Calculated properties

According to r²SCAN+rVV10, Rb3Mg2SnCl9 in P-3m1 has an electron density of states mass of 0.46 m_e, an effective density of conduction states at 300 K of 7.9e+18 per cm³, a distance to the next conduction band of 0.42 eV, a hole mass of 2.1 m_e, a hole density of states mass of 5.1 m_e and an effective density of valence states at 300 K of 2.9e+20 per cm³.
At the r²SCAN+U+rVV10 level, tetragonal MoCs<sub>2</sub>Br<sub>2</sub>Cl<sub>4</sub> in No. 139 shows an electron density of states mass of 4.1 m_e, an effective density of conduction states at 300 K of 2.1e+20 per cm³, a distance to the next conduction band of its spin of 1.13 eV, a hole mass of 4.7 m_e, a hole density of states mass of 6.6 m_e and an effective density of valence states at 300 K of 4.2e+20 per cm³.